{"formula": "CoWP", "sg": "Pnma", "case": "+0.5% uniaxial strain along [010]", "xc": "DFT-r2SCAN", "electronic density of states near the Fermi level (within about 0.4 eV) [states/eV per atom]": 0.549, "strain energy Es [meV atom⁻¹]": 0.217, "uniaxial stress σ (positive in tension) [GPa]": 1.233}
{"formula": "Be2NiZnAl2", "sg": "Pm", "case": "at 12 GPa", "xc": "DFT-PBEsol", "electronic density of states near the Fermi level (within about 0.4 eV) [states/eV per atom]": 0.303}
{"formula": "FePdOSe", "sg": "Pm", "xc": "DFT-PBEsol", "electronic density of states near the Fermi level (within about 0.4 eV) [states/eV per atom]": 0.812}
{"formula": "Cr2MoO9", "sg": "Cmmm", "case": "on the lattice of W2MoO9", "xc": "DFT (LDA)", "electronic density of states near the Fermi level (within about 0.4 eV) [states/eV per atom]": 0.418, "highest spin moment of any atom [μ_B]": 0.000}
{"formula": "Li2CuS2", "sg": "P-4m2", "case": "P-4m2 order with 33% unlike pairs", "xc": "vdW-DF2", "remark": "doubtful", "electronic density of states near the Fermi level (within about 0.4 eV) [states/eV per atom]": 0.657}
{"formula": "HfZr3N4", "sg": "P-3m1", "case": "at 4 GPa", "xc": "revPBE", "electronic density of states near the Fermi level (within about 0.4 eV) [states/eV per atom]": 0.256}
{"formula": "MoWN2", "sg": "P3m1", "case": "+1% biaxial strain in the (10-10) plane", "xc": "DFT-PBEsol", "electronic density of states near the Fermi level (within about 0.4 eV) [states/eV per atom]": 0.467}
{"formula": "Pb2Si6CGe7", "sg": "P3m1", "case": "at 0.5 GPa", "xc": "DFT-PBEsol", "electronic density of states near the Fermi level (within about 0.4 eV) [states/eV per atom]": 0.211}
{"formula": "Ti4TaNb2Al9", "sg": "Pmmm", "case": "+3% biaxial strain in the (010) plane", "xc": "DFT (LDA)", "electronic density of states near the Fermi level (within about 0.4 eV) [states/eV per atom]": 0.652, "strain energy Es [meV atom⁻¹]": 23.29, "⟨σ∥⟩ (tension positive) [GPa]": 7.805}
{"formula": "Ti2NbCN2", "sg": "Amm2", "case": "-1% biaxial strain in the (100) plane", "xc": "r2SCAN+rVV10", "electronic density of states near the Fermi level (within about 0.4 eV) [states/eV per atom]": 0.359}
{"formula": "RuPtCu2Al8", "sg": "C222", "case": "-2.25% biaxial strain in the (001) plane, other dimensions held", "xc": "DFT-r2SCAN", "electronic density of states near the Fermi level (within about 0.4 eV) [states/eV per atom]": 0.373, "strain energy Es [meV atom⁻¹]": 15.16, "⟨σ∥⟩ (tension positive) [GPa]": -7.596}
{"formula": "Ti3MoCo8", "sg": "R3m", "xc": "DFT-PBEsol", "electronic density of states near the Fermi level (within about 0.4 eV) [states/eV per atom]": 1.515}
{"formula": "Sn3Si4C3Ge4", "sg": "R3m", "xc": "DFT-PBEsol", "electronic density of states near the Fermi level (within about 0.4 eV) [states/eV per atom]": 0.276}
{"formula": "PtNi6", "sg": "C2/m", "case": "spins ferromagnetic", "xc": "PW91", "electronic density of states near the Fermi level (within about 0.4 eV) [states/eV per atom]": 1.486, "spin polarisation near the Fermi level [%]": -59.39, "highest spin moment of any atom [μ_B]": 0.693}
{"formula": "Zr8CN7", "sg": "C2/m", "xc": "optB88-vdW", "electronic density of states near the Fermi level (within about 0.4 eV) [states/eV per atom]": 0.309}
{"formula": "Co3Zn2", "sg": "R-3m", "case": "no spin", "xc": "DFT (LDA)", "electronic density of states near the Fermi level (within about 0.4 eV) [states/eV per atom]": 1.552}
{"formula": "hexavanadium tridecaoxide (V6O13)", "sg": "C2/m", "xc": "DFT-PBE", "electronic density of states near the Fermi level (within about 0.4 eV) [states/eV per atom]": 0.318, "spin polarisation near the Fermi level [%]": 65.76, "highest spin moment of any atom [μ_B]": 0.735}
{"formula": "NbSSe", "sg": "P3m1", "xc": "DFT-PBEsol", "remark": "doubtful", "electronic density of states near the Fermi level (within about 0.4 eV) [states/eV per atom]": 0.685}
{"formula": "Mg10TlIn", "sg": "C2", "xc": "DFT (LDA)", "electronic density of states near the Fermi level (within about 0.4 eV) [states/eV per atom]": 0.399}
{"formula": "WNb2SnS8", "sg": "C2/m", "xc": "DFT-PBEsol", "electronic density of states near the Fermi level (within about 0.4 eV) [states/eV per atom]": 0.389}
{"formula": "Ti8Al2C3N3", "sg": "P-3m1", "xc": "DFT (LDA)", "remark": "doubtful: the average over energy may be far from the value at the Fermi level itself, and can even change the other way", "electronic density of states near the Fermi level (within about 0.4 eV) [states/eV per atom]": 0.451}
{"formula": "CaMgTe2Se8", "sg": "I-4", "case": "on the lattice of CaMgW2Se8", "xc": "DFT-PBEsol", "electronic density of states near the Fermi level (within about 0.4 eV) [states/eV per atom]": 0.480}
{"formula": "Sn4S6SeTe", "sg": "P3m1", "xc": "r2SCAN+rVV10", "electronic density of states near the Fermi level (within about 0.4 eV) [states/eV per atom]": 0.320}
{"formula": "YOs4Sb12", "sg": "Im-3", "xc": "DFT-PBE", "remark": "doubtful", "electronic density of states near the Fermi level (within about 0.4 eV) [states/eV per atom]": 0.338}
{"formula": "Fe11Ni", "sg": "P-6m2", "case": "on the lattice of Ru11Ni", "xc": "DFT-PBE", "electronic density of states near the Fermi level (within about 0.4 eV) [states/eV per atom]": 1.488, "spin polarisation near the Fermi level [%]": -76.56, "highest spin moment of any atom [μ_B]": 2.752}
{"formula": "Li6SiWSe8", "sg": "P-42m", "case": "on the lattice of Li6SiWS8", "xc": "DFT-r2SCAN", "electronic density of states near the Fermi level (within about 0.4 eV) [states/eV per atom]": 0.394}
{"formula": "W2Nb2GeSi7", "sg": "Pm", "xc": "DFT-PBEsol", "electronic density of states near the Fermi level (within about 0.4 eV) [states/eV per atom]": 0.265}
{"formula": "PbRuO4", "sg": "Cmmm", "case": "at 4 GPa", "xc": "DFT (LDA)", "electronic density of states near the Fermi level (within about 0.4 eV) [states/eV per atom]": 0.593, "highest spin moment of any atom [μ_B]": 0.859}
{"formula": "Fe2PtNi9", "sg": "Cmmm", "xc": "DFT-PBEsol", "electronic density of states near the Fermi level (within about 0.4 eV) [states/eV per atom]": 1.092, "spin polarisation near the Fermi level [%]": -50.56, "highest spin moment of any atom [μ_B]": 2.826}
{"formula": "tungsten ditelluride (WTe2)", "sg": "Pa-3", "xc": "AM05", "electronic density of states near the Fermi level (within about 0.4 eV) [states/eV per atom]": 1.251}
{"formula": "HgSn2Zn3O6", "sg": "Pmm2", "case": "at 6 GPa", "xc": "vdW-DF", "remark": "doubtful", "electronic density of states near the Fermi level (within about 0.4 eV) [states/eV per atom]": 0.093}
{"formula": "HfTi2VO8", "sg": "Pmmm", "xc": "DFT-PBEsol", "remark": "doubtful", "electronic density of states near the Fermi level (within about 0.4 eV) [states/eV per atom]": 0.252, "spin polarisation near the Fermi level [%]": 93.48}